r2SCAN shifted to the HSE06 gap run on Rb3LaNp2O9 in P-3m1, trigonal finished: refractive index in the long-wavelength limit = 2.05, ε_inf = 4.22, n at 589 nm = 2.12, double refraction at long wavelengths = 0.002, birefringence Δn at 589 nm = 0.003, V-number = 21
r2SCAN+rVV10 shifted to the HSE06 gap run on Rb2Cr2TiSe6 in C2/m finished: refractive index in the long-wavelength limit = 2.87, ε_inf = 8.24, n at 589 nm = 2.81, double refraction at long wavelengths = 0.599, birefringence Δn at 589 nm = 0.100, threshold energy for direct absorption of 1 per micrometer = 1.42 eV
r2SCAN shifted to the HSE06 gap run on Li3Ce2YSe6 in C2/m, monoclinic finished: refractive index in the long-wavelength limit = 2.24, ε_inf = 5.02, n at 589 nm = 2.32, double refraction at long wavelengths = 0.085, birefringence Δn at 589 nm = 0.099, threshold energy for direct absorption of 1 per micrometer = 3.02 eV
r2SCAN+rVV10 shifted to the HSE06 gap run on C5H16CdCl2O9P2 in P-1, triclinic finished: refractive index in the long-wavelength limit = 1.60, ε_inf = 2.55, n at 589 nm = 1.61, double refraction at long wavelengths = 0.072, birefringence Δn at 589 nm = 0.076, V-number = 62
r2SCAN shifted to the HSE06 gap run on Ag2AuSbS4 in Pmn21, orthorhombic finished: refractive index in the long-wavelength limit = 2.79, ε_inf = 7.80, n at 589 nm = 3.16, double refraction at long wavelengths = 0.102, birefringence Δn at 589 nm = 0.942, threshold energy for direct absorption of 1 per micrometer = 1.55 eV
r2SCAN shifted to the HSE06 gap run on CaYb2O4 in Pnma, orthorhombic finished: refractive index in the long-wavelength limit = 1.86, ε_inf = 3.46, n at 589 nm = 1.88, double refraction at long wavelengths = 0.029, birefringence Δn at 589 nm = 0.030, V-number = 52
r2SCAN shifted to the HSE06 gap run on KYb(CO3)2 in C2/c, monoclinic finished: refractive index in the long-wavelength limit = 1.62, ε_inf = 2.63, n at 589 nm = 1.64, double refraction at long wavelengths = 0.134, birefringence Δn at 589 nm = 0.148, V-number = 39
r2SCAN shifted to the HSE06 gap run on InAlWO6 in P-31c, trigonal finished: refractive index in the long-wavelength limit = 2.13, ε_inf = 4.54, n at 589 nm = 2.20, double refraction at long wavelengths = 0.069, birefringence Δn at 589 nm = 0.069, V-number = 23
r2SCAN shifted to the HSE06 gap run on Bi6ZnO4(AsO4)4 in P1, triclinic finished: refractive index in the long-wavelength limit = 2.08, ε_inf = 4.32, n at 589 nm = 2.13, double refraction at long wavelengths = 0.036, birefringence Δn at 589 nm = 0.040, V-number = 28
r2SCAN shifted to the HSE06 gap run on CuNiSbS3 in P212121, orthorhombic finished: refractive index in the long-wavelength limit = 3.69, ε_inf = 13.6, n at 589 nm = 4.60, double refraction at long wavelengths = 0.388, birefringence Δn at 589 nm = 1.040, threshold energy for direct absorption of 1 per micrometer = 1.63 eV
r2SCAN+rVV10 shifted to the HSE06 gap run on ordered Mg0.75Zn0.25Br2 in R-3m, rhombohedral finished: refractive index in the long-wavelength limit = 1.87, ε_inf = 3.51, n at 589 nm = 1.91, double refraction at long wavelengths = 0.032, birefringence Δn at 589 nm = 0.035, V-number = 36
r2SCAN+U shifted to the HSE06 gap run on Rb2CrCl5·H2O in Pnma, orthorhombic finished: refractive index in the long-wavelength limit = 1.69, ε_inf = 2.86, n at 589 nm = 1.72, double refraction at long wavelengths = 0.049, birefringence Δn at 589 nm = 0.055, V-number = 31
r2SCAN+rVV10 shifted to the HSE06 gap run on Fr2Ga2As2Se in C2/m, monoclinic finished: refractive index in the long-wavelength limit = 2.76, ε_inf = 7.63, n at 589 nm = 3.25, double refraction at long wavelengths = 0.255, birefringence Δn at 589 nm = 0.382, threshold energy for direct absorption of 1 per micrometer = 1.53 eV
r2SCAN shifted to the HSE06 gap run on Na3InCr2S6 in C2/m, monoclinic finished: refractive index in the long-wavelength limit = 2.48, ε_inf = 6.16, n at 589 nm = 2.69, double refraction at long wavelengths = 0.221, birefringence Δn at 589 nm = 0.305, V-number = 7.9
r2SCAN+rVV10 shifted to the HSE06 gap run on Y2MoTe3O12 in Pnma finished: refractive index in the long-wavelength limit = 2.10, ε_inf = 4.41, n at 589 nm = 2.16, double refraction at long wavelengths = 0.150, birefringence Δn at 589 nm = 0.168, V-number = 27
r2SCAN+rVV10 shifted to the HSE06 gap run on C3H6CdO6 in C2/c finished: refractive index in the long-wavelength limit = 1.60, ε_inf = 2.55, n at 589 nm = 1.61, double refraction at long wavelengths = 0.146, birefringence Δn at 589 nm = 0.155, V-number = 56
r2SCAN shifted to the HSE06 gap run on alpha-Sr3(PO4)2 in R-3m finished: refractive index in the long-wavelength limit = 1.71, ε_inf = 2.91, n at 589 nm = 1.72, double refraction at long wavelengths = 0.005, birefringence Δn at 589 nm = 0.005, V-number = 74
r2SCAN+U shifted to the HSE06 gap run on NiV2O6 (nickel metavanadate) in P-31m, trigonal finished: refractive index in the long-wavelength limit = 2.87, ε_inf = 8.23, n at 589 nm = 3.29, double refraction at long wavelengths = 0.303, birefringence Δn at 589 nm = 0.430, threshold energy for direct absorption of 1 per micrometer = 2.63 eV
r2SCAN shifted to the HSE06 gap run on CsNa2Ca2F7 in I4/mmm finished: refractive index in the long-wavelength limit = 1.43, ε_inf = 2.04, n at 589 nm = 1.43, double refraction at long wavelengths = 0.002, birefringence Δn at 589 nm = 0.002, V-number = 93
r2SCAN+rVV10 shifted to the HSE06 gap run on C22H24O2 in P-1, triclinic finished: refractive index in the long-wavelength limit = 1.79, ε_inf = 3.20, n at 589 nm = 1.86, double refraction at long wavelengths = 0.403, birefringence Δn at 589 nm = 0.489, V-number = 15
r2SCAN shifted to the HSE06 gap run on La2OSeCl2 in Pmc21 finished: refractive index in the long-wavelength limit = 2.19, ε_inf = 4.80, n at 589 nm = 2.28, double refraction at long wavelengths = 0.113, birefringence Δn at 589 nm = 0.139, V-number = 18
r2SCAN+rVV10 shifted to the HSE06 gap run on C14H12Cl2N2O2Os in C2/c finished: refractive index in the long-wavelength limit = 1.88, ε_inf = 3.53, n at 589 nm = 1.95, double refraction at long wavelengths = 0.358, birefringence Δn at 589 nm = 0.426, V-number = 16
r2SCAN shifted to the HSE06 gap + spin-orbit coupling run on K2TeCl6 (potassium hexachlorotellurate) in P21/c, monoclinic finished: refractive index in the long-wavelength limit = 1.98, ε_inf = 3.93, n at 589 nm = 2.09, double refraction at long wavelengths = 0.005, birefringence Δn at 589 nm = 0.002, V-number = 11
r2SCAN shifted to the HSE06 gap run on ordered NaSe0.75S0.25 in P3m1, trigonal finished: refractive index in the long-wavelength limit = 2.14, ε_inf = 4.57, n at 589 nm = 2.27, double refraction at long wavelengths = 0.534, birefringence Δn at 589 nm = 0.860, threshold energy for direct absorption of 1 per micrometer = 1.61 eV
r2SCAN+rVV10 shifted to the HSE06 gap run on NaAgZn2Cl6 in C2/c, monoclinic finished: refractive index in the long-wavelength limit = 1.75, ε_inf = 3.08, n at 589 nm = 1.78, double refraction at long wavelengths = 0.018, birefringence Δn at 589 nm = 0.021, V-number = 40
r2SCAN shifted to the HSE06 gap + spin-orbit coupling run on FrRbI2 in R-3m, rhombohedral finished: refractive index in the long-wavelength limit = 1.72, ε_inf = 2.95, n at 589 nm = 1.76, double refraction at long wavelengths = 0.005, birefringence Δn at 589 nm = 0.006, V-number = 26
r2SCAN shifted to the HSE06 gap run on PbLuAuS3 in Cmcm finished: refractive index in the long-wavelength limit = 2.90, ε_inf = 8.40, n at 589 nm = 3.32, double refraction at long wavelengths = 0.190, birefringence Δn at 589 nm = 0.338, threshold energy for direct absorption of 1 per micrometer = 2.45 eV
r2SCAN+rVV10 shifted to the HSE06 gap run on (NH4)2TiP4O13 in P-1, triclinic finished: refractive index in the long-wavelength limit = 1.65, ε_inf = 2.73, n at 589 nm = 1.68, double refraction at long wavelengths = 0.053, birefringence Δn at 589 nm = 0.063, V-number = 37
r2SCAN shifted to the HSE06 gap run on SrCaCdF6 in P-31c, trigonal finished: refractive index in the long-wavelength limit = 1.44, ε_inf = 2.07, n at 589 nm = 1.45, double refraction at long wavelengths = 0.022, birefringence Δn at 589 nm = 0.022, V-number = 87
r2SCAN+U shifted to the HSE06 gap run on Sr4Ni3O9 in P321, trigonal finished: refractive index in the long-wavelength limit = 2.23, ε_inf = 4.98, n at 589 nm = 2.38, double refraction at long wavelengths = 0.151, birefringence Δn at 589 nm = 0.199, V-number = 8.9
r2SCAN+U+rVV10 shifted to the HSE06 gap run on Na6MnI2Br6 in Fm-3m, cubic finished: refractive index in the long-wavelength limit = 1.75, ε_inf = 3.05, n at 589 nm = 1.78, V-number = 32, threshold energy for direct absorption of 1 per micrometer = 5.30 eV, theoretical E_onset − E_g = 0.52 eV
r2SCAN+rVV10 shifted to the HSE06 gap run on C13H13NO5 in Pc, monoclinic finished: refractive index in the long-wavelength limit = 1.77, ε_inf = 3.12, n at 589 nm = 1.83, double refraction at long wavelengths = 0.343, birefringence Δn at 589 nm = 0.405, V-number = 15